DFT results

formula, symmetry, case, theory, remark, result
bixbyite indium sesquioxide, -, "palladium substituting for indium (Pd_In), In site surrounded by 6 O atoms averaging 2.18 Å away, m_tot(q = +1) = 0 μB, m_tot(q = 0) = 1 μB", HISS, "the carrier changes its orbital on the way; from an extrapolated curve; such barriers missed their lab check, and real ones can be far lower", "height of the crossing point above the initial-state minimum in the configuration coordinate diagram, electron capture at q = +1 0.02 eV"
rutile stannic oxide, -, "zinc substituting for tin (Zn_Sn), net spin moment: 3 μB for charge +1, 2 μB for charge 0", DFT (r2SCAN), "the same atoms are lower as another defect; one charge would lose its carrier to a band; from an extrapolated curve; such barriers missed their lab check, and real ones can be far lower", "height of the crossing point above the initial-state minimum in the configuration coordinate diagram, electron capture at q = +1 2.13 eV"
rhombohedral LaAlO3, R-3c, "Mn on Al's site, net spin 4 μB at charge 0 and 5 μB at charge -1", DD-r²SCAN, "such barriers missed their lab check, and real ones can be far lower", "height of the crossing point above the initial-state minimum in the configuration coordinate diagram, electron capture at q = 0 0.10 eV; ΔE_b for e⁻ capture (Marcus), initial charge state 0 0.12 eV; Marcus barrier for hole capture in charge state -1 0.95 eV"
4H-silicon carbide, -, "complex formed by oxygen substituting for carbon and scandium substituting for silicon (O_C–Sc_Si), at the h site of C and the k site of Si, spin moment 0 μB in charge state +1 and 1 μB in charge state 0", DD-r²SCAN, "the carrier changes its orbital on the way; from an extrapolated curve; such barriers missed their lab check, and real ones can be far lower", "height of the crossing point above the initial-state minimum in the configuration coordinate diagram, electron capture at q = +1 0.01 eV; ΔE_b for e⁻ capture (Marcus), initial charge state +1 0.01 eV; Marcus barrier for hole capture in charge state 0 0.48 eV"
beta-Si3N4, P63/m, "Al on Si's site next to Si on N's site, on the N site with 3 Si neighbours at a mean 1.74 Å, net spin 0 μB at charge 0 and 1 μB at charge -1, in a metastable form at charge 0", hybrid DFT (HSE06), "one charge is never the lowest (negative U); the pair isn't bound at some charges; from an extrapolated curve; such barriers missed their lab check, and real ones can be far lower", classical barrier for hole capture at charge state -1 (configuration-coordinate diagram) 1.60 eV
alpha-Al2O3, R-3c, "interstitial Mo, net spin 3 μB at charge +3 and 2 μB at charge +2", DFT (r2SCAN), "the same atoms are lower as another defect; such barriers missed their lab check, and real ones can be far lower", classical barrier for hole capture at charge state +2 (configuration-coordinate diagram) 0.15 eV; Marcus barrier for hole capture in charge state +2 0.12 eV
hexagonal lanthanum(III) oxide, P-3m1, "carbon substituting for lanthanum (C_La), net spin moment: 2 μB for charge -3, 1 μB for charge -4", HISS, "the same atoms are lower as another defect; such barriers missed their lab check, and real ones can be far lower", "height of the crossing point above the initial-state minimum in the configuration coordinate diagram, electron capture at q = -3 0.01 eV; ΔE_b for e⁻ capture (Marcus), initial charge state -3 0.01 eV"
gallium(III) nitride, -, "complex formed by magnesium substituting for gallium and a missing gallium atom (Mg_Ga–V_Ga), M_tot = 2 μ_B at q = 0, M_tot = 3 μ_B at q = -1, metastable state at q = 0", DFT (r2SCAN), "may be a broken-symmetry spin state; the spin is unsure; such barriers missed their lab check, and real ones can be far lower", "height of the crossing point above the initial-state minimum in the configuration coordinate diagram, electron capture at q = 0 2.36 eV; ΔE_b for e⁻ capture (Marcus), initial charge state 0 2.17 eV; Marcus barrier for hole capture in charge state -1 0.01 eV"
HZO, Pc, "carbon substituting for oxygen (C_O), on the O sublattice with 2 Hf and 2 Zr neighbours, average bond length 2.19 Å, total magnetization 1 μB for q = +3 and 0 μB for q = +2", HISS, "it has rearranged away from the named sites; such barriers missed their lab check, and real ones can be far lower", "height of the crossing point above the initial-state minimum in the configuration coordinate diagram, electron capture at q = +3 0.79 eV; ΔE_b for e⁻ capture (Marcus), initial charge state +3 0.59 eV"
rutile titania, -, "cobalt substituting for titanium (Co_Ti), net spin moment: 3 μB for charge +2, 2 μB for charge +1", hybrid DFT (HSE06), "the same atoms are lower as another defect; one charge is never the lowest (negative U); the carrier changes its orbital on the way; depends on the cell's size; the host also self-traps holes; from an extrapolated curve; such barriers missed their lab check, and real ones can be far lower", classical barrier for hole capture at charge state +1 (configuration-coordinate diagram) 0.08 eV; Marcus barrier for hole capture in charge state +1 0.07 eV
monoclinic gallia, -, "niobium substituting for gallium (Nb_Ga), Ga site surrounded by 6 O atoms averaging 2.00 Å away, m_tot(q = +2) = 0 μB, m_tot(q = +1) = 1 μB", DFT (r2SCAN), "the host also self-traps holes; such barriers missed their lab check, and real ones can be far lower", classical barrier for hole capture at charge state +1 (configuration-coordinate diagram) 0.52 eV
zinc-blende SiGe, -, "complex formed by boron substituting for germanium and a missing germanium atom (B_Ge–V_Ge), ordered-alloy cell, N↑ − N↓ equivalent to 1 μB with defect charge 0 and 0 μB with defect charge -1", DD-r²SCAN, "the same atoms are lower as another defect; the spin is unsure; a lower electronic state was found; from an extrapolated curve; such barriers missed their lab check, and real ones can be far lower", classical barrier for hole capture at charge state -1 (configuration-coordinate diagram) 0.01 eV; Marcus barrier for hole capture in charge state -1 0.02 eV